Simulation summary

r2SCAN+rVV10 run on planar-constrained hexagonal h-AlN with 8.33% of the cations replaced by Ca and 8.33% by Hf, clamped to the wurtzite phase's (0001) plane at +1% biaxial strain, one quasi-random Al40Ca4Hf4N48 cell finished: effective coordination number of N = 3.5, mean bond length of N = 1.884 Å
r2SCAN meta-GGA run on amorphous Ga-Zn oxide (Ga:Zn = 1:1), O atom (bonded to 1 Ga and 2 Zn; 3.08 Å from the defect) at interstitial H (charge -1; as a hydroxyl; nearest metals Zn at 2.4 Å, Zn at 2.5 Å, Ga at 2.6 Å, Zn at 2.7 Å and Ga at 2.9 Å) (remark: not checked against measurements; a learned potential made the glass; metals trap two of the electrons; without the cell's charged background, about 0.2 eV higher per unit of positive charge; with the core hole its sign may differ) finished: initial-state O 1s binding-energy shift (relative to its element's mean in the defect-free film) = -0.54 eV, initial-state O 1s binding-energy shift (relative to the same atom without the defect) = 0.05 eV
r2SCAN+rVV10 run on AlN(0001) with every outermost Al singly capped (NH2:NH3 = 3:1), after adsorptive uptake of 8.0 HCl nm⁻², 1.00 nm² cell (remark: the polar slab has an unscreened field) finished: mean Bader charge (added H bonded to 1 N) = 0.48 e, mean H-N bond length (added H bonded to 1 N) = 1.037 Å
BEEF-vdW on rescaled rev-vdW-DF2 geometries run on Sc substituting for one Co atom in the outermost layer of the ferromagnetic Co(0001) surface (remark: the same calculation in rev-vdW-DF2 missed its lab check on pure metals) finished: substitution energy (Sc taken from solid Sc, Co returned to ferromagnetic solid Co) = -1.01 eV, segregation energy (from the like site 4.0 Å deep, negative if this site is favored) = -1.14 eV
ωB97M-V/SMD//B3LYP-D4 run on fourth transition state in the aqueous cleavage of the Si-Si bond of SiH2(SiH3)-SiH3 (a cluster model of silicon) by F⁻, 6 further explicit waters, etchant at 1 mol/L, associative path; at this point: 2 H transfers finished: intrinsic atomic orbital charge on the central Si = 0.89 e, intrinsic atomic orbital charge on the leaving Si = 0.04 e
PBE0-D3(BJ)//ωB97X-D3(BJ) run on reactant complex (RC) of Rh(Me-amd)(CO) + PH3 → RhH(Me-amd)(PH2)(CO), a gas-phase oxidative addition, singlet; Me-amd: N,N'-dimethylacetamidinate (remark: not checked against measurements) finished: enthalpy at 298 K relative to the separated reactants = -186.3 kJ/mol
r2SCAN meta-GGA run on hydrogen interstitial defect in a-In-Ta-O, In/Ta = 5/1, mean over sites (remark: a learned potential made the glass; not checked against measurements) finished: lowest single-hop barrier (charge +1, the proton moves to another O) = 0.59 eV
PBE0-D3(BJ)//ωB97X-D3(BJ) run on metathesis reaction AlH2F + BH3 → AlH3 + BH2F in the gas phase (remark: not checked against measurements) finished: reaction enthalpy at 298 K = 33.7 kJ/mol
r2SCAN meta-GGA run on amorphous In-Ga-Zn oxide (In:Ga:Zn = 2:1:3), In atom (bonded to 6 O; 2.53 Å from the defect) at interstitial H (charge +1; as a hydroxyl; nearest metals Zn at 2.4 Å, Zn at 2.4 Å, In at 2.5 Å, In at 2.6 Å and In at 2.7 Å) (remark: not checked against measurements; a learned potential made the glass; without the cell's charged background, about 0.2 eV higher per unit of positive charge; with the core hole its sign may differ) finished: initial-state In 1s binding-energy shift (relative to its element's mean in the defect-free film) = 0.02 eV, initial-state In 1s binding-energy shift (relative to the same atom without the defect) = 0.25 eV
transition-state theory on ωB97M-V//r2SCAN+rVV10 run on hydroxylated α-cristobalite SiO2(101) with 4.9 single silanols per nm², reaction O-Fe(iPr-amd)* + H2S → O-Fe(SH)* + HiPr-amd (co-reactant's ligand exchange; following O-H* + Fe(iPr-amd)2 → O-Fe(iPr-amd)* + HiPr-amd; the grafted Fe is bonded to one O and one OH of the surface; iPr-amd = N,N'-diisopropylacetamidinato), 1.63 nm² cell (remark: r2SCAN+rVV10 missed its lab check on barriers; the products lie above the transition state) finished: log10 of the rate constant of crossing the barrier in s⁻¹ (from the adsorbed state, 400 °C) = 10.6
r2SCAN meta-GGA run on a-InZnO (In:Zn = 5:1), O atom (bonded to 2 In and 2 Zn; 3.20 Å from the defect) at interstitial H (charge -1; as a hydroxyl; nearest metals Zn at 2.4 Å, Zn at 2.4 Å, Zn at 2.5 Å, In at 2.5 Å and In at 3.1 Å) (remark: not checked against measurements; a learned potential made the glass; metals trap two of the electrons, and in HSE06 such forms are almost never as stable as charge +1; includes a lasting rearrangement of the glass; without the cell's charged background, about 0.2 eV higher per unit of positive charge; with the core hole its sign may differ) finished: initial-state O 1s binding-energy shift (relative to its element's mean in the defect-free film) = 0.04 eV, initial-state O 1s binding-energy shift (relative to the same atom without the defect) = 0.11 eV
TASK on r2SCAN+rVV10 geometries run on 2H-WSe2 (P63/mmc) with P on 1% of the Se sites (3.2×10²⁰ cm⁻³), bulk layered crystal, periodic array of neutral dopants, at the undoped r2SCAN+rVV10 lattice, no spin-orbit coupling (remark: not checked against measurements) finished: spectral weight kept by the unfolded band (at the Fermi surface) = 65 %, share of the band on P (at the Fermi surface) = 7.2 %, share of the band on the replaced atom before doping (at the Fermi surface) = 0.3 %
DD-PBE0 on HSE06 geometries run on m-HfO2, barium–vacancy defect pair (BaHf–VO), charge +1, spin 1/2, on the O site with 3 Hf at a mean 2.08 Å, about C1 symmetry, nucleus: Hf with 7 O at 2.06 to 2.25 Å, 3.39 Å from the atom with the most spin (remark: this charge is never the stable one; the isotropic part lacks core polarization) finished: isotropic ¹⁷⁷Hf hyperfine coupling a = -5.60 MHz, axial ¹⁷⁷Hf hyperfine coupling b (A∥ = a + 2b) = -0.12 MHz
HSE06 hybrid DFT run on Bi1 Sb1 Te3 (space group P2/m), lead dopant on a bismuth site (PbBi), an ordered alloy (remark: this method missed its lab check) finished: highest stable charge = 0.00 e, lowest stable charge = -1 e
HSE06 hybrid DFT run on Zn_Hf near the a-HfO2/a-In3GaZn2O8 interface, 1.7 Å into the amorphous HfO2 from interface 2, at a site bonded to 6 O (remark: one site in one model; involves a charge at which the stack's own anions bond to each other; not converged with the cell's size; this method missed its lab check; includes rebonding) finished: mass-weighted displacement ΔQ between the charge states (0/-2) = 22.0 amu^½ Å
PBE0-D3(BJ)/SMD//B3LYP-D4 run on hydrolysis of the B-O bond in B(OH)2-OSi(OH)3 (a borosilicate glass cluster model) by water in aqueous solution, 2 further explicit waters, in pure water, associative path (remark: this method missed its lab check) finished: Gibbs energy of the product complex relative to the separated reactants (25 °C) = 4.4 kJ/mol